Calculated properties

the second transition state in the aqueous cleavage of the Ge-Ge bond of GeH2(OH)-GeH3 (a cluster model of germanium) by F⁻ with NH4⁺, 3 further explicit waters, etchant at 1 mol/L, its parts already together, associative path; at this point: Ge-Ge breaks / ωB97M-V/SMD//B3LYP-D4 / Ge-Ge WBO (bond to leaving group) 0.17 / charge of the central Ge in Knizia's intrinsic atomic orbital scheme 1.19 e / leaving-germanium IAO charge -0.35 e
fluorinated monoclinic HfO2(001), with 7.6 bridging F per nm², F atom (in C5HF6O2; bonded to C, and to Hf of the surface) of reacted hexafluoroacetylacetone (enol) (split into C5HF6O2 (on Hf) and H (on O)), coverage 0.95 per nm² / r2SCAN+rVV10 (remark: one of several forms of this termination; the surface is metastable, as it has a lower form; other products may be lower) / F-C bond distance 1.39 Å / r(F_ads–Hf_surf) 2.48 Å / vertical distance above the highest heavy atom of the adsorbate-free surface 1.1 Å
Si3Ge (space group P-4m2) in which S replaces 2.08% of the Si atoms (7.5×10²⁰ cm⁻³), long-range-ordered alloy, q = 0 dopant with periodic images, nearest neighbors 2 Si and 2 Ge, r2SCAN lattice of the undoped host, site point group mm2, no SOC / HSE06 on r2SCAN geometries (remark: not checked against measurements; another form is close in energy, and other methods may prefer it; its carriers are neither clearly free nor bound) / conduction valley energy at k = 0.33·Z (from Γ) relative to the CBM in the undoped host 0.179 eV
bare AlN(10-10), ordered monolayer of the thiol C2H6S (R-SH → RS* + H*, R = ethyl, H* on a surface anion), 2.59 molecules per nm², 2 per cell / rev-vdW-DF2 (remark: this kind of calculation missed its lab check; such changes were mostly too negative) / work function change upon coating (vacuum level shift, no band bending) -0.79 eV
gaseous Cu(CH3N(CH3)CH2CH(CH2)O)(dmap), dmap: 1-dimethylamino-2-propoxide / PW6B95-D3(BJ)//ωB97X-D3(BJ) (remark: a species has a lower, rearranged form) / singlet–triplet splitting E(T) − E(S) 24.0 kJ mol⁻¹
Al3Sc (Pm-3m), L12 structure, in shear on (001) along [100], other stresses relaxed / r²SCAN / strain energy at 21% shear strain 143.1 meV/atom
reaction TaI5* → TaI4* + I* on Si-terminated TaSi2(10-12) precovered with 6.5 CH3 per nm², slab cell with a surface area of 1.53 nm² / harmonic transition-state theory on RPBE//rev-vdW-DF2 (remark: the surface itself rearranges; an adsorbed state may be short-lived; may be too fast, as any rise to the separated fragments isn't counted; the reactant is unbound in this method, so this means little) / lg(k_fwd/s⁻¹) at 200 °C 9.2 / lg(k_fwd/s⁻¹) at 300 °C 9.8 / lg(k_fwd/s⁻¹) at 400 °C 10.2
Pca2_1 ZrO2:Sr with 3.12% Sr on the cation sublattice and 1.56% compensating plus 3.12% uncompensated V_O on the O sublattice, zero external stress, single Zr31SrO61 SQS cell, concerted ferroelectric switching by O migration across the cation layers via Pbcm / r²SCAN (remark: not checked against measurements) / polarisation switching barrier 137.6 meV per formula unit / energy offset of the reversed-polarization state from the starting state, without dopant migration 12.2 meV per formula unit / spontaneous polarisation along c, taken as half the switched charge 66.0 μC cm⁻²